First-principles data

compound	system	method	remark	result
single gas-phase pair of neutral Ca and Ag atoms	lowest electronic state found, head-on collision, vs. center-of-mass energy	scalar-relativistic CCSD(T)	not checked against measurements	minimum approach distance at an energy of 1000 eV 0.592 Å; minimum approach distance at an energy of 3000 eV 0.4034 Å
isolated Mg atom on a suspended pristine 1T-TiS2 monolayer	as adsorbed	r2SCAN+rVV10	this method missed its lab check	normal distance to the central plane of the 2D layer 2.59 Å
BiCl3 adsorbed on bare Cu(111)	coverage 1.14 per nm², intact	r2SCAN+rVV10	at best metastable, as a reacted form is lower in r2SCAN+rVV10	Q_Bader(adsorbate), net -0.42 e; Δφ upon adsorption -1.69 eV
the gas-phase protolysis ZrF4 + HCOOH → Zr(HCOO)F3 + HF	-	CCSD(T)//ωB97X-D3(BJ)	the same calculation in ωB97M-V missed its lab check on activation energies; the saddle lies below the separated products; its basis overbinds saddles with such heavy atoms, so the barrier is probably too low	H(TS) − H(separated reactants) at 298 K on the singlet (S = 0) surface -18.9 kJ/mol